Simulation summary

1. bare Si(100), with buckled dimers (p(2×2)), C atom (bonded to H, 2 C and Hf; one of 5 alike) of intact adsorbed HfCp(NMe2)3, coverage 0.85 per nm²: PBEsol ΔSCF on r2SCAN+rVV10 geometries (remark: its lab check passed, but had no case like this; partly dissociated, with a bond stretched by over 18%; less sure, as electrons probably drifted into a level that the hole pulls down) C 1s XPS binding energy referred to the vacuum level of the surface before adsorption and calibrated to a single measured peak 290.35 eV
2. α-cristobalite SiO2(101) surface with 4.9 single silanol groups per nm², C atom (in C2H6GaO3; bonded to 2 H, O and Ga) of the adsorbed product of the step O-GaMe2* + O3 → O-GaMe(CH2-OOOH)* (earlier: GaMe3 binds at O-H and loses Me as CH4), coverage 0.61 × 10¹⁴ cm⁻²: r2SCAN ΔSCF on r2SCAN+rVV10 geometries (remark: its lab check passed, but had no case like this; the product may have lower forms) C 1s XPS binding energy referred to the vacuum level of the surface before adsorption and calibrated to a single measured peak 290.74 eV